Simulation summary

alpha-quartz silica, Si self-interstitial, charge +1, spin 1/2, about C1 symmetry, nucleus: O with 2 Si at 1.59 to 1.60 Å, part of the defect, 3.18 Å from the atom with the most spin / HSE06 (remark: the state is in doubt) / principal ¹⁷O hyperfine value (smallest in size) -3.60 MHz / principal ¹⁷O hyperfine value (middle in size) -4.30 MHz / principal ¹⁷O hyperfine value (largest in size) -11.9 MHz / core-polarization part of the isotropic ¹⁷O hyperfine coupling 1.60 MHz
monoclinic hafnia (space group P21/c), substitutional N on the O site paired with a H interstitial defect, charge +1, spin 1/2, on the O site with 3 Hf at a mean 2.08 Å, about C1 symmetry, nucleus: O with 3 Hf at 2.05 to 2.14 Å, 2.7 Å from the atom with the most spin / HSE06 (remark: this charge is never the stable one) / principal ¹⁷O hyperfine value (smallest in size) -1.18 MHz / principal ¹⁷O hyperfine value (middle in size) -1.25 MHz / principal ¹⁷O hyperfine value (largest in size) -18.4 MHz / core-polarization part of the isotropic ¹⁷O hyperfine coupling 4.64 MHz